Simulation summary

compound; system; theory; remark; nuclear quadrupole coupling constant C_Q of ¹⁷O [MHz]
low-density non-crystalline InGaZnO₄ (mass density 5.24 g/cm³); "O atom (bonded to 1 In, 1 Ga and 1 Zn; 2.97 Å from the defect) at an O vacancy holding two H (charge 0; as two H on metals; the missing O was bonded to 2 In and 2 Zn; nearest metals Zn at 2.1 Å, In at 2.2 Å, Zn at 2.6 Å, In at 3.2 Å and Ga at 3.4 Å)"; HSE06 on r2SCAN geometries; "such values missed their lab check; a learned potential made the glass; includes a lasting rearrangement of the glass"; 5.97